Calculated properties

Q: What does r2SCAN+rVV10 with HSE06 band edges give for Cl on S's site in AuPS4 (P-1) (site 2i at 0.33 0.97 0.83)?
A: The zero phonon line (electron capture at charge +1) is 1.28 eV, the relaxation energy (electron capture at charge +1) is 0.60 eV, the mean phonon energy (electron capture at charge +1) is 28 meV, the classical barrier to nonradiative capture (electron capture at charge +1) is 0.20 eV, the emission peak if radiative (electron capture at charge +1) is 0.69 eV and the emission width at 300 K (electron capture at charge +1) is 0.43 eV.

Task: estimate the r²SCAN result for the neutral carbon vacancy in scandium carbodiimide (R-3c) (carbon chemical potential at its upper limit).
Answer: unrelaxed formation energy 8.27 eV and change of net moment 2 μB

Q: What does DD-RSH-CAM give for Li on Zn's site in petedunnite (CaZnSi2O6) (C2/c) (remark: further charges may be stable)?
A: The transition level above valence band (0/-1) is 2.39 eV and the transition level below conduction band (0/-1) is 5.93 eV.

Q: What does r2SCAN with HSE06 band edges give for antisite tungsten on the scandium sublattice in N3ScW (P21/m)?
A: The unpaired electrons (charge +3) is 0.00, the unpaired electrons (charge +2) is 1, the unpaired electrons (charge +1) is 2 and the unpaired electrons (charge -1) is 0.00.

Q: What does r2SCAN with HSE06 band edges give for a hydrogen interstitial in pseudobrookite-type magnesium dititanate (growth conditions giving the lowest defect formation energy) (remark: further charges may be stable)?
A: The formation energy with Fermi level at valence band top (charge +1) is -2.34 eV, the formation energy with Fermi level at valence band top (charge 0) is 1.51 eV and the formation energy with Fermi level at valence band top (charge -1) is 6.31 eV.

Task: estimate the HSE06 result for silicon-site boron adjacent to antisite carbon on the silicon sublattice in 4H-silicon carbide.
Answer: transition level above valence band (+1/0) 0.35 eV, transition level below conduction band (+1/0) 2.79 eV, transition level above valence band (0/-1) 0.84 eV and transition level below conduction band (0/-1) 2.30 eV

Task: estimate the HSE06 result for CaCrO8P2 (001) (C2/m) (top layer half a plane of Ca, then O, from the bulk band edges).
Answer: electron affinity 4.21 eV

Q: What does r2SCAN with HSE06 band edges give for dysprosium-site nickel in DyPS4 (I41/acd) (Wyckoff position 8a (0, 0.25, 0.38))?
A: The zero phonon line (electron capture at charge 0) is 2.02 eV, the relaxation energy (electron capture at charge 0) is 0.69 eV, the mean phonon energy (electron capture at charge 0) is 34 meV, the lower bound on the Huang Rhys factor (electron capture at charge 0) is 20.5, the classical barrier to nonradiative capture (electron capture at charge 0) is 0.63 eV and the emission peak if radiative (electron capture at charge 0) is 1.33 eV.

Task: estimate the HSE06 on a learned potential's paths result for Cu migration by the interstitial mechanism in monoclinic Cu2SiS3 (Cc) (charge: 1, path: the easiest).
Answer: migration barrier 0.17 eV

Task: estimate the r2SCAN+rVV10 with HSE06 band edges result for a sulfur interstitial in silicon disulfide (P21/c).
Answer: transition level above valence band (+1/0) 0.79 eV, transition level below conduction band (+1/0) 3.29 eV, transition level above valence band (0/-2) 3.43 eV and transition level below conduction band (0/-2) 0.65 eV

Q: What does r2SCAN+rVV10 with HSE06 band edges give for antisite sulfur on the gallium sublattice in Ga2S2Te (Cc) (Wyckoff 4a (0, 0.07, 0), at the chemical potential limit that most favors the defect)?
A: The formation energy with Fermi level at valence band top (charge +3) is 3.05 eV, the formation energy with Fermi level at valence band top (charge +2) is 2.46 eV, the formation energy with Fermi level at valence band top (charge +1) is 2.22 eV, the formation energy with Fermi level at valence band top (charge 0) is 2.95 eV, the formation energy with Fermi level at valence band top (charge -1) is 4.00 eV and the formation energy with Fermi level at valence band top (charge -2) is 5.86 eV.

Q: What does HSE06 give for a hydrogen interstitial in O3-NaO2Rh (R-3m)?
A: The transition level above valence band (+1/0) is 1.82 eV, the transition level below conduction band (+1/0) is 1.39 eV, the transition level above valence band (0/-1) is 2.56 eV and the transition level below conduction band (0/-1) is 0.66 eV.

Task: estimate the HSE06 result for a hydrogen interstitial in stibioclaudetite (AsO3Sb) (P21/c).
Answer: transition level above valence band (+1/-1) 3.18 eV and transition level below conduction band (+1/-1) 1.32 eV

Task: estimate the HSE06 result for a random alloy of ZrS1.744O0.256 (P-3m1).
Answer: calculated band gap with spin-orbit coupling 1.94 eV, least direct gap at the points calculated 2.74 eV and calculated gap bowing 3.05 eV

Q: What does HSE06 give for the (10-10) surface of SrNbVO6 (P3) (ending in half a plane of SrO2 over V, from the bulk band edges)?
A: The electron affinity is 3.32 eV.

Q: What does r2SCAN+rVV10 give for CaFSbSe2 (001) (P4/nmm) (top layer Se, then Sb)?
A: The outer atoms move out from slab middle (Se) is 0.00 Å.

Q: What does r²SCAN give for the (101) surface of Ca2Pt2Cd (Immm) (ending in half a plane of Cd over Ca)?
A: The outer atoms move out from slab middle (Cd) is -0.06 Å.

Task: estimate the HSE06 result for mercury-site silver in CsHgLiTe2 (I-4m2) (remark: further charges may be stable).
Answer: transition level above valence band (+1/-1) 0.12 eV and transition level below conduction band (+1/-1) 1.39 eV

Q: What does RPA+ on r2SCAN's orbitals give for tin-vacancy-assisted migration of tin-site hafnium in rutile tin dioxide (net charge -4) (remark: r2SCAN's barrier changed by -0.36 eV from the smaller supercell to the larger, so it may not be converged in the cell's size; this method missed its lab check)?
A: The migration barrier (along [0 0 1]) is 3.45 eV.

Q: What does HSE06 give for ferroelectric strontium bismuth tantalate (100) (top layer half a plane of O, then Bi, from the bulk band edges)?
A: The electron affinity is 4.80 eV.
In experiments on SrBi2Ta2O9 (Cmc21), the electron affinity is 3.4 eV (film, XPS).

Task: estimate the r2SCAN+rVV10 result for Fe2Rb4S5 (110) (P-1) (top layer Rb, then 2 Rb).
Answer: tensile surface stress averaged over directions 0.2 N/m

Q: What does r²SCAN give for CNZr4 (110) (I41md) (top layer 2 Zr, then CN)?
A: The outer atoms move out from slab middle (Zr) is -0.27 Å.

Q: What does r2SCAN+rVV10 with HSE06 band edges give for selenium-site fluorine in Ga7Se10 (R32) (position 9d, fractional coordinates 0.59, 0, 0, growth limit with the lowest E_form for this defect) (remark: further charges may be stable)?
A: The formation energy with Fermi level in mid gap is 1.47 eV.

Q: What does r2SCAN+rVV10 give for a self-trapped electron polaron in aluminum thiophosphate (P-42c)?
A: The trapping energy is 0.35 eV, the level below conduction band is 1.58 eV, the distortion energy is 1.23 eV and the hopping barrier is 0.35 eV.